Simulation summary

| compound | symmetry | system | theory | result |
|---|---|---|---|---|
| CdHg3Zn2S6 | P3m1 | - | PBEsol | bulk modulus 64 GPa |
| La6As2SbP3 | C2/m | - | MACE-MPA-0 (machine-learned potential) | shear modulus (Hill average) 41.53 GPa; Young's modulus (Hill average) 102.1 GPa; highest zone-centre vibration of the computed cell 228.9 cm⁻¹; Poisson's ratio (Hill average) 0.229; longitudinal speed of sound in a polycrystal 4.588 km/s; transverse speed of sound in a polycrystal 2.721 km/s |
| Hf3SSe2Te3 | - | freestanding sheet | r²SCAN | ionization potential 4.95 eV |
| Ga2NP | Cm | Cd substituting for Ga (site 1 of 6), 1 in 12 | PBEsol | substitution energy 1.37 eV |